DFT results

amorphous SiO2 with 4.1 F per nm², ligand transfer F* + B(CH3)3 → CH3* + BF(CH3)2, which hands CH3 to a top Si atom (originally bonded to 3 O and 1 F), 1.45 nm² cell
functional: rev-vdW-DF2//r2SCAN+rVV10
remark: r2SCAN+rVV10 missed its lab check on barriers; one patch of a glass that a learned potential made; the surface is metastable, as it has a lower form
activation barrier (from the adsorbed state): 1.93 eV
transition-state energy (relative to the separated reactants): 1.54 eV
reverse barrier (from the adsorbed products): 2.10 eV
overall barrier (largest rise from any state to a later one, desorption included): 1.93 eV